First-principles data

As2Ca3CdSe2Zn (space group R3m, #160), neutral vacancy on the selenium sublattice (V(Se))
functional: r²SCAN
change of the net moment by a vacancy: 0.00 μB

IrO4Y (space group P21/c, #14), neutral vacancy on the oxygen sublattice (V(O))
functional: r²SCAN
change of the net moment by a vacancy: 1.86 μB

Ga11Hf19Os25 (space group I4, #79), neutral vacancy on the gallium sublattice (V(Ga))
functional: r²SCAN
change of the net moment by a vacancy: 0.00 μB

Al3As5CdPb (space group R3m, #160), neutral vacancy on the cadmium sublattice (V(Cd))
functional: r²SCAN
change of the net moment by a vacancy: 0.00 μB